DFT results

[rev-vdW-DF2] solid Re(C7H11)(CO)3 (C7H11 has SMILES C=C(C)[CH-]C(=C)C), molecular crystal, space group P21/m, 2 formula units per primitive cell, hypothetical packing copied from the Mn analogue: mean r(Re–C) = 2.179 Å, shortest non-bonded O...H distance between molecules = 2.35 Å, shortest nonbonded C...C distance between molecules = 3.47 Å, shortest non-bonded C...H distance between molecules = 2.99 Å